formula	symmetry	system	method	remark	vacuum work function [eV]
ε-Ti₂N	P4₂/mnm, No. 136	(1 0 1) facet, film thickness 10.2 Å	N12	-	2.7
trigonal SrAgCu₂Sb₂	P3̄m1, No. 164	(101̄0) facet, film thickness 15.2 Å	DFT-HSE06	doubtful	4.6
tetragonal Sr₂SnSb₂	P4/mbm, No. 127	(1 0 0) facet, film thickness 16.4 Å	r²SCAN+SOC	doubtful	3.0
L10 VRh	-	(1 1 0) facet, film thickness 21.0 Å	vdW-DF	-	4.3